r2SCAN predicts that an In atom (with a share of the trapped electrons; neighbours O at 2.10, 2.11, 2.23 and 2.36 Å; nearest metal In at 2.70 Å; 1.76 Å from the defect) at an O vacancy (charge 0; the missing O was bonded to 2 In and 1 Zn; nearest metals In at 1.8 Å, In at 1.8 Å, Zn at 2.9 Å, Zn at 3.4 Å and Ga at 3.6 Å) in InGaZnO4 in the amorphous state (remark: such values missed their lab check, which had only other elements; a learned potential made the glass) has a quadrupole coupling constant C_Q of ¹¹⁵In of -319 MHz and an EFG tensor asymmetry of 0.83.